## Σ3 (112)[1-10] symmetric tilt grain boundary in bcc Mo, stretched perpendicular to the GB plane at 0 K, in-plane lattice parameters fixed, bicrystal of 20 sites, 2.7 Å minimum width, GBs 13 Å apart, energy cutoff of 450 eV, strain measured from the undoped bicrystal length, tension taken as positive
r2SCAN results
normal stress at 0% strain: 0.3 GPa
normal stress at 3% strain: 11.3 GPa
normal stress at 6% strain: 20.0 GPa
normal stress at 9% strain: 26.5 GPa
normal stress at 12% strain: 31.6 GPa
normal stress at 15% strain: 35.2 GPa

## indium gallium zinc oxide (No. 10), O–Sn complex (Oᵢ–Sn_Ga), Ga and Zn ordered in rows, charge 0, spin 1/2, about C1 symmetry, nucleus: O with 1 Ga at 1.96 Å and 3 In at 2.14 to 2.32 Å, 2.38 Å from the atom with the most spin
HSE06 results
remark: this charge is never the stable one
isotropic part of the ¹⁷O hyperfine tensor: -31.0 MHz
¹⁷O axial hyperfine parameter b with A∥ = a + 2b: -15.7 MHz
¹⁷O quadrupole coupling constant: -1.48 MHz
EFG asymmetry (V_xx − V_yy)/V_zz: 0.46
N↑ − N↓ in the atom's Voronoi cell: 0.089 electrons
integrated s spin density inside the atomic PAW sphere: 0.004 electrons

## orthorhombic HfO₂ (space group Pbca, antipolar), polar-phase (101) in-plane lattice, ε_∥ = 0%, this phase in its lowest-energy epitaxial orientation
r2SCAN results
remark: not checked against measurements
energy relative to the polar orthorhombic Pca2_1 film: -15.0 meV per formula unit

## germanium dangling bond with three silicon neighbors near the interface between SiO₂ and relaxed Si₀.₇₅Ge₀.₂₅(001), 0.5 Å into the Si0.75Ge0.25 from interface 2, total charge 0, reaction: Ge• + H2 → Ge-H + H
RPBE + transition-state theory with a kT/h prefactor results
remark: one path at one site in one model; the released atom ends up bonded, not free; the same calculation in HSE06 missed its lab check
log10 of the ZPE-corrected reverse rate constant in s⁻¹ at 125 °C: 4.8
log10 of the ZPE-corrected reverse rate constant in s⁻¹ at 400 °C: 8.4